DFT results

1. m-hafnium(IV) oxide, nitrogen–niobium complex (N_i–Nb_Hf), charge +1, spin 1/2, about C1 symmetry, nucleus: Nb with 7 O at 1.98 to 2.29 Å and 1 N at 2.09 Å, part of the defect, 2.09 Å from the atom with the most spin: PBEsol on HSE06 geometries (remark: this charge is never the stable one) net spin on the atom (in its Voronoi cell) -0.015 electrons
2. 4H-carborundum, silicon vacancy next to vanadium replacing silicon, 4H polytype, charge -1, spin 1, on the hexagonal site of Si and the quasi-cubic site of Si, about Cs symmetry, nucleus: Si with 4 C at 1.84 to 1.90 Å, 1.84 Å from the atom with the most spin, mean of 2 alike: PBEsol on HSE06 geometries net spin on the atom (in its Voronoi cell) 0.014 electrons